{"formula": "surface reaction cyclo[CCH₂CH₂CHCHCHCH₂CH](ads) → cyclo[CCCH₂CH₂CHCHCHCH₂](ads) + H(ads) on Rh(211)", "xc": "optB88-vdW//rev-vdW-DF2", "remark": "the same calculation in rev-vdW-DF2 missed its lab check", "forward activation barrier from the adsorbed reactant [eV]": 0.46}
{"formula": "gaseous Re(NMe2)", "case": "name: (dimethylamido)rhenium", "xc": "PBE0-D3(BJ)//ωB97X-D3(BJ)", "remark": "not checked against measurements; includes a large, rough spin-orbit shift", "anion vertical detachment energy [eV]": 0.72}
{"formula": "β-Si3N4", "sg": "P63/m", "case": "Bi on Si's site, net spin 1 μB at charge 0 and 0 μB at charge -1, in a metastable form at charge 0", "xc": "HISS", "remark": "it has rearranged away from the named sites; one charge is never the lowest (negative U); such values missed their lab check", "reorganization energy in charge state 0, from the optimized geometry of charge state -1 [eV]": 0.99, "Huang–Rhys factor on the q = 0 potential energy surface, starting from the q = -1 structure": 13, "energy of the effective phonon mode at charge 0, 1D configuration coordinate for the 0/-1 transition [meV]": 69, "reorganization energy in charge state -1, from the optimized geometry of charge state 0 [eV]": 1.04, "Huang–Rhys factor on the q = -1 potential energy surface, starting from the q = 0 structure": 12, "energy of the effective phonon mode at charge -1, 1D configuration coordinate for the 0/-1 transition [meV]": 77}
{"formula": "gas-phase reaction of Co(CO)₃ with HI giving the oxidative-addition product CoHI(CO)₃", "xc": "ωB97X-D3(BJ)", "ΔS‡ (298 K, 1 bar, doublet path, vs. separated reactants) [J/(mol K)]": -125.8, "change in zero-point energy on going from the free reactants to the doublet transition state [kJ/mol]": 2.5}